crystal  symmetry  case  theory  remark  result
Ba$_{2}$MnSe$_{3}$  Pnma, no. 62  600 K  r2SCAN+rVV10  -  lattice component of thermal conductivity (κ$_{l}$) 0.98 W/m·K; κ$_{L}$ (isotopically pure) 0.99 W/m·K; κ$_{ph}$ with boundary scattering for 100 nm grains 0.85 W/m·K; thermal diffusivity of the lattice 0.72 mm²/s; constant-volume volumetric heat capacity ρc_v 1.37 MJ/(m³ K); C$_{v}$-weighted anharmonic phonon linewidth as % of frequency 3.1
RuBr$_{3}$  P6$_{3}$/mcm, no. 193  -  r2SCAN+rVV10  -  one-dimensional r.m.s. amplitude of vibration of ruthenium atoms at 0 K 0.039 Å; one-dimensional r.m.s. amplitude of vibration of bromine atoms at 0 K 0.048 Å
MgCdSn$_{2}$P$_{4}$  I$\bar{4}$, no. 82  300 K  r2SCAN+rVV10  -  lattice component of thermal conductivity (κ$_{l}$) 15 W/m·K; κ$_{L}$ (isotopically pure) 15 W/m·K; κ$_{ph}$ with boundary scattering for 100 nm grains 4.8 W/m·K; thermal diffusivity of the lattice 9.8 mm²/s; constant-volume volumetric heat capacity ρc_v 1.48 MJ/(m³ K); C$_{v}$-weighted anharmonic phonon linewidth as % of frequency 0.59
SrGeSe$_{2}$  Pmc2$_{1}$, no. 26  -  r2SCAN+rVV10  -  ΔE$_{f}$ -1.29 eV/atom
Ba$_{2}$ScNbS$_{6}$  R$\bar{3}$m, no. 166  -  r²SCAN  has imaginary modes  largest imaginary phonon frequency -81 cm^-1
Li$_{2}$CuO$_{2}$  Immm, no. 71  600 K  r²SCAN  -  median MFP of heat-carrying phonons 14 nm; median group speed of heat-conducting phonon modes 3.7 km s⁻¹; median phonon lifetime (heat-carrying modes) 3.4 ps
Bi12SiO20  I23  -  r²SCAN  -  vibrational Helmholtz free energy at 50 K 52 meV atom⁻¹; vibrational Helmholtz free energy at 100 K 48 meV atom⁻¹; vibrational Helmholtz free energy at 200 K 32 meV atom⁻¹; vibrational Helmholtz free energy at 298 K 7 meV atom⁻¹; vibrational Helmholtz free energy at 600 K -108 meV atom⁻¹; vibrational Helmholtz free energy at 1000 K -316 meV atom⁻¹
B2 ScRh  Pm$\bar{3}$m, no. 221  -  r2SCAN + SOC  The undoped crystal's own electrons and holes change the coefficient by 10 μV/K or more up to 10²¹ per cm³ at 300 K, up to 10²¹ at 600 K and up to 10²¹ at 900 K, and the second set's often at heavier doping and lower temperature too. Those values, of which some even have their sign reversed, hang on the overlap, and on giving electrons and holes the same relaxation time  intrinsic charge-carrier density (n$_{i}$, 300 K) 2.3e+21 cm^-3; intrinsic charge-carrier density (n$_{i}$, 600 K) 2.4e+21 cm^-3; intrinsic charge-carrier density (n$_{i}$, 900 K) 2.5e+21 cm^-3
PtSnO$_{4}$  I4$_{1}$md, no. 109  -  r2SCAN + SOC  The undoped crystal's own electrons and holes change the coefficient by 10 μV/K or more up to 10¹⁸ per cm³ at 900 K, and the second set's often at heavier doping and lower temperature too. Those values hang on the gap, and on giving electrons and holes the same relaxation time. r2SCAN usually makes a gap too narrow. HSE06 gives these bands a gap of 2.63 eV  σ/τ (undoped, 900 K) 0.0055 ×10¹⁸ per Ω m s
Mg$_{2}$Te$_{3}$  C2/c, no. 15  300 K  r2SCAN+rVV10  -  median MFP of heat-carrying phonons 16 nm; median group speed of heat-conducting phonon modes 1.8 km s⁻¹; median phonon lifetime (heat-carrying modes) 8.3 ps
Ca$_{2}$SiS$_{4}$  Pnma, no. 62  -  HSE  -  high-frequency dielectric constant 3.95; real part of the refractive index 1.99; n$_{max}$ − n$_{min}$ 0.067; reflectance in the transparent region below the gap 0.109; α$_{e}$ 20.5 Å³ per formula unit
Ca$_{2}$CdP$_{2}$  Cmc2$_{1}$, no. 36  electron transport  r2SCAN + SOC  -  900 K Seebeck coefficient when doped to 1e+18 carriers per cubic centimeter -670 μV K⁻¹; 900 K Seebeck coefficient when doped to 1e+19 carriers per cubic centimeter -473 μV K⁻¹; 900 K Seebeck coefficient when doped to 1e+20 carriers per cubic centimeter -280 μV K⁻¹; 900 K Seebeck coefficient when doped to 1e+21 carriers per cubic centimeter -116 μV K⁻¹
Ba$_{2}$MgAsP  Cmc2$_{1}$, no. 36  free holes  r2SCAN + SOC  -  peak relaxation-time-normalized power factor at 300 K 7.0 ×10¹⁰ W/(m K² s); peak relaxation-time-normalized power factor at 600 K 18 ×10¹⁰ W/(m K² s); peak relaxation-time-normalized power factor at 900 K 25 ×10¹⁰ W/(m K² s)
NaYSiS4  P21  at 300 K  r²SCAN  -  a-axis lattice thermal conductivity 1.0 W/m·K; lattice thermal conductivity along [010] 0.82 W/m·K; lattice thermal conductivity along the c axis 0.47 W/m·K
TlIn$_{3}$S$_{5}$  C2/m, no. 12  free holes  HSE06 + SOC  -  900 K Seebeck coefficient when doped to 1e+18 carriers per cubic centimeter 744 μV K⁻¹; 900 K Seebeck coefficient when doped to 1e+19 carriers per cubic centimeter 546 μV K⁻¹; 900 K Seebeck coefficient when doped to 1e+20 carriers per cubic centimeter 350 μV K⁻¹; 900 K Seebeck coefficient when doped to 1e+21 carriers per cubic centimeter 174 μV K⁻¹
SmPd2Ge2  I4/mmm  -  r²SCAN  -  superconducting gap Δ neglecting 4f magnetic moments 0.13 meV; superconducting penetration depth λ$_{L}$ (4f moments omitted) 44 nm; coherence length ξ neglecting 4f moments 730 nm; electronic specific heat coefficient γ including electron-phonon enhancement 7.8 mJ/(K² mol of formula units); N(E$_{F}$) for both spins 0.44 per eV per atom; ħΩ_p 5.5 eV